First-principles data

## wurtzite AlN, Al-site Ge adjacent to an Al vacancy, charge +1, spin 3/2, about Cs symmetry, nucleus: N with 3 Al at 1.88 Å, 3.48 Å from the atom with the most spin
r2SCAN on HSE06 geometries results
¹⁴N quadrupole coupling constant e²qQ/h: 5.17 MHz
local spin population from Voronoi analysis: 0.774 electrons

## wurtzite GaN, Ga-site Be adjacent to Ga-site Mg, charge -1, spin 1/2, about C1 symmetry, nucleus: N with 1 Be at 1.83 Å and 3 Ga at 1.94 to 1.96 Å, 2.79 Å from the atom with the most spin
DD-PBE0 on HSE06 geometries results
remark: the sign means little, as η is near 1
¹⁴N quadrupole coupling constant e²qQ/h: -0.65 MHz

## beta-Si3N4, Si-site Ge adjacent to Si-site Mg, charge -1, spin 1/2, about Cs symmetry, nucleus: N with 1 Si at 1.73 Å, 1 Ge at 1.82 Å and 1 Mg at 2.00 Å, with the most spin
PBEsol on HSE06 geometries results
remark: the sign means little, as η is near 1
¹⁴N quadrupole coupling constant e²qQ/h: 3.06 MHz